{"compound": "beta-Si3N4", "system": "Ti_{Si}–Si_{N} center, charge +3, spin 1, on the N site with 3 Si at a mean 1.74 Å, about Cs symmetry", "method": "PBEsol on HSE06 geometries", "total spin population on the N atoms [electrons]": 0.17, "total spin population on the Si atoms [electrons]": 0.20, "total spin population on the Ti atoms [electrons]": 1.63}
{"compound": "α-cristobalite SiO2(101) surface with 4.9 single silanol groups/nm²", "system": "reaction O-Ta(NtBu)(NMe2)2* + H2O → O-Ta(NtBu)(NMe2)(OH)* + HNMe2 (co-reactant's ligand exchange; following O-H* + Ta(NtBu)(NMe2)3 → O-Ta(NtBu)(NMe2)2* + HNMe2; the grafted Ta is bonded to one O of the surface), cell area 1.63 nm²", "method": "r²SCAN+rVV10", "computed band gap of the thin slab before the reaction step (surface states included) [eV]": 4.33, "computed final-state band gap Eg of the thin slab (with surface states, without any gas-phase product) [eV]": 4.56}
{"compound": "the reaction Rh(C2H4)2(Cp)* → Rh(cyclo[CCHCHCHCH])(C2H4)2* + H* on Rh(111) precovered with 7.6 CO per nm²", "system": "1.57 nm² cell", "method": "harmonic transition-state theory on r²SCAN+rVV10//rev-vdW-DF2", "remark": "the same calculation in rev-vdW-DF2 missed its lab check on clean surfaces' barriers; any barrier to entering the layer is left out; the slab's lower magnetic state isn't used; may be too fast, as any rise to the separated fragments isn't counted", "log10 of the reactive uptake coefficient at 300 °C, excluding site blocking by the layer": 0.0}
{"compound": "m-HfO2", "system": "F_{i}–Nb_{Hf} center, ground-state structure at each charge state q", "method": "DD-r²SCAN", "remark": "not checked against measurements", "algebraically smallest eigenvalue of Pij, the elastic dipole tensor, in the 0 charge state (positive if the crystal expands) [eV]": -6.6, "middle principal value of the elastic dipole tensor Pij at q = 0 (positive = expands the crystal) [eV]": -0.7, "maximum eigenvalue of the elastic dipole tensor Pij for q = 0 (positive = expansive) [eV]": 3.9}